r2SCAN+rVV10 run on Ga2 Mg1 Te4 (space group R3̄m) finished: closest Ga–Te contact distance = 2.53 angstrom, closest Mg–Te contact distance = 2.87 angstrom
r2SCAN run on B1 Ca1 Pd2 (space group P6₂22) finished: Ca 3d contribution to N(EF) in states per eV per Ca atom = 0.38, Pd 4d contribution to N(EF) in states per eV per Pd atom = 0.25, B 2p contribution to N(EF) in states per eV per B atom = 0.64
r2SCAN shifted to the HSE06 gap run on O8 P2 Rb1 Rh1 (space group C2/m) finished: theoretical E_onset − Eg = 0.01 eV, photon energy hν at the 10 per micron onset of direct absorption = 1.15 eV, direct optical absorption coefficient α at λ = 589 nm = 44 per μm, ideal solar conversion efficiency of a 0.5 micron thick PV cell without phonon-assisted absorption = 32.2 %
r2SCAN+rVV10 shifted to the HSE06 gap run on V(SH)S (space group P21/m) finished: theoretical E_onset − Eg = 0.09 eV, photon energy hν at the 10 per micron onset of direct absorption = 2.12 eV, direct optical absorption coefficient α at λ = 589 nm = 8.6 per μm, ideal solar conversion efficiency of a 0.5 micron thick PV cell without phonon-assisted absorption = 26.7 %
r2SCAN run on MgRuGa2 (space group P21/c) finished: interband contribution to ε2 at 3 eV = 14, interband contribution to ε2 at 5 eV = 12
r2SCAN run on CeCm₅N₆ (space group C2/m) finished: net magnetic moment = 0.00 μB per formula unit
r2SCAN run on Ga1 Rh5 Ti2 (space group Pbam) finished: volume per atom = 14.0 Å³/atom
r2SCAN run on MgSc2TaN4 (space group P2/m) finished: magnitude of CQ(Ta) = 1173 MHz, highest Ta NQR frequency = 250 MHz
r2SCAN run on Ba1 Li1 Lu1 O3 (space group Cmcm) finished: effective mass of electrons = 0.56 m0
r2SCAN run on cubic lead hafnate (space group Pm3̄m) finished: shear modulus = 93.9 GPa, Young's modulus of elasticity = 240 GPa, lateral contraction ratio ν = 0.28, mass density = 10.2 g/cm3, bulk modulus = 179 GPa, universal anisotropy index (5G_V/GR + KV/KR − 6) = 0.31; vs observed: PbHfO3 (orthorhombic perovskite, Pbam): bulk modulus 142 GPa
r2SCAN+U shifted to the HSE06 gap run on Sr2MnTiO6 (space group Fm-3m) finished: long-wavelength index of refraction = 2.34, high-frequency dielectric constant = 5.48, refractive index at 589 nm = 2.48, photon energy hν at the 1 per micron onset of direct absorption = 3.16 eV, theoretical E_onset − Eg = 0.49 eV, photon energy hν at the 10 per micron onset of direct absorption = 3.42 eV
r2SCAN run on Al1 In1 Sr1 (space group Pnma) finished: interband contribution to ε2 at 3 eV = 17, interband contribution to ε2 at 5 eV = 3.5
r2SCAN run on In1 Mg1 Sr1 (space group P4/nmm) finished: volume per atom = 31.2 Å³/atom
r2SCAN run on Al8 Mn5 (space group I4̄3m) finished: closest Mn–Al contact distance = 2.58 angstrom
r2SCAN+rVV10 run on C₁₁H₁₁ClNO₅Re (space group Pc) finished: effective mass of electrons = 3.10 m0
r2SCAN run on Mg4 Pd1 Pt3 (space group R3̄m) finished: heat of formation = -0.85 eV per atom